DFT results

* gaseous Mo(PH3), name: (phosphine)molybdenum: B2GP-PLYP-D3(BJ)//ωB97X-D3(BJ) (remark: not checked against measurements; the ion is at best metastable) vertical detachment energy of the anion 0.31 eV
* H-terminated Si(110) (apart from the reaction site), loss peak (mostly the Ge-H stretch of GeH bonded to three Si) in the infrared difference spectrum (after less before, reacting groups only, field normal to the surface, 20 cm-1 line width) of the step Cl* + H* → HCl(g) (at two bonded surface atoms (Si-Cl and Ge-H)), 1.3 nm² cell: r2SCAN+rVV10 (remark: the product may have lower forms) harmonic wavenumber 2069 1/cm
* Ru(EtCp)2 adsorbed on Ru(10-15): detailed balance with unit sticking on r2SCAN+rVV10//rev-vdW-DF2 (remark: the same calculation in rev-vdW-DF2 missed its lab check on binding energies) log₁₀ of the desorption rate coefficient in s⁻¹ at 200 °C -22.9, log₁₀ of the desorption rate coefficient in s⁻¹ at 300 °C -15.9, log₁₀ of the desorption rate coefficient in s⁻¹ at 400 °C -11.0
* AlAs (aluminum arsenide), P_{Al}: DD-RSH-CAM ZPL energy for hole capture by the 0 charge state 1.31 eV, E_rel (h⁺ capture at q = 0) 0.22 eV, avg. phonon energy (h⁺ capture at q = 0) 37 meV, Huang–Rhys factor (lower bound) for hole capture in the 0 charge state 6.1, classical energy barrier for hole capture by multiphonon emission at charge 0 1.32 eV, PL band maximum ħω_max for radiative capture of a VBM hole in charge state 0 1.09 eV